Calculated properties

Co adatom bearing a cyclic CCHCHCHCH ligand on Co(0001)
functional: rev-vdW-DF2
shortest bond from adsorbate Co to surface Co: 2.24 Å
shortest bond from adsorbate C to surface Co: 2.00 Å
Co-C bond length within the adsorbate: 1.90 Å
longest C-C bond length within the adsorbate: 1.47 Å